{"compound": "Pb4GeSn3", "space_group": "Amm2", "system": "-2.4% biaxial strain in the (010) plane, other dimensions held", "method": "DFT-r2SCAN", "remark": "without LO-TO splitting", "top optical phonon [cm-1]": 202}
{"compound": "PbSiGe6", "space_group": "I-4", "system": "+3% biaxial strain in the (001) plane, other dimensions held", "method": "DFT-PBEsol", "density of states within about 0.2 eV of the Fermi level [states/eV per atom]": 0.058, "energy relative to the unstrained cell [meV/atom]": 18.02, "mean in-plane stress, positive in tension [GPa]": 3.663}
{"compound": "zinc-blende boron nitride", "system": "+1% uniaxial strain along [001]", "measured": "unstrained BN (cubic, F-43m): band gap = 6.4 eV", "method": "DFT (LDA)", "calculated band gap [eV]": 4.31}
{"compound": "1T-NbTe2", "space_group": "P-3m1", "method": "HSE06+D3(BJ)", "lowest optical phonon at the zone centre (negative if imaginary) [cm⁻¹]": 122.7}
{"compound": "Ti4PAsBi2", "space_group": "P2/m", "method": "DFT-r2SCAN", "density of states within about 0.2 eV of the Fermi level [states/eV per atom]": 0.608}
{"compound": "Cd2Al2O5", "space_group": "R3m", "method": "LAK", "calculated smallest direct gap [eV]": 1.087}
{"compound": "NaAgS", "space_group": "P-6m2", "method": "MACE-MPA-0 (machine-learned potential)", "shear modulus (Hill average) [GPa]": 4.85, "Young's modulus (Hill average) [GPa]": 13.91, "elastic constant C11 [GPa]": 74.31, "elastic constant C12 [GPa]": 73.29, "elastic constant C13 [GPa]": 10.22, "elastic constant C33 [GPa]": 38.35}
{"compound": "ordered Hf0.5Ti0.5MoN2", "space_group": "P2/m", "method": "DFT-HSE06", "calculated band gap [eV]": 0.00}